First-principles data

Ag at the Σ19 (331)[1-10] symmetric tilt grain boundary in fcc Cu, 0.9 solute atoms per nm²; RPBE (remark: the same calculation in r2SCAN missed its lab check); min. E_seg, E(most stable segregation site) − E(most stable site in bulk Cu): -0.27 eV